Computed values

PBEsol ΔSCF on r2SCAN+rVV10 geometries gives an F atom (bonded to C; one of 6 alike) of intact adsorbed hexafluoroacetylacetone (enol) on Ru(0001) with a quarter monolayer of atomic oxygen adsorbed at hcp hollows in a (2×2) arrangement (θ = 0.99 nm⁻²) (remark: its lab check passed, but had no case like this) a F 1s core-electron binding energy (CEBE) from EF on a scale anchored to one measured line of 687.23 eV.